r²SCAN run on Sc5RuGa2 (Pbam) finished: electronic density of states at the Fermi level N(EF) = 0.62 per eV per atom
r²SCAN run on VNi5Zn2 (I4/mmm) finished: electronic density of states at the Fermi level N(EF) = 0.49 per eV per atom
r²SCAN run on Er3NiSi3 (C2/m) finished: electronic density of states at the Fermi level N(EF) = 0.54 per eV per atom
r²SCAN run on NiPdGe2 (P2_1/m) finished: electronic density of states at the Fermi level N(EF) = 0.35 per eV per atom
r²SCAN run on Ca2Ni3Al9 (C2/c) finished: electronic density of states at the Fermi level N(EF) = 0.19 per eV per atom
r²SCAN run on Ca6Ag5 (Immm) finished: electronic density of states at the Fermi level N(EF) = 0.78 per eV per atom
r²SCAN run on Ca2HfPt7P3 (I-4m2) finished: electronic density of states at the Fermi level N(EF) = 0.32 per eV per atom
r²SCAN run on Cu6Al (R-3) finished: electronic density of states at the Fermi level N(EF) = 0.32 per eV per atom
r²SCAN run on La2Pt6GeB (I4mm) finished: electronic density of states at the Fermi level N(EF) = 0.42 per eV per atom
r²SCAN run on SrAgSn3 (I4mm) finished: electronic density of states at the Fermi level N(EF) = 0.26 per eV per atom
r²SCAN run on Pd6In2As (P-62m) finished: electronic density of states at the Fermi level N(EF) = 0.34 per eV per atom
r²SCAN run on BaSr3Au (Pm-3m) finished: electronic density of states at the Fermi level N(EF) = 0.79 per eV per atom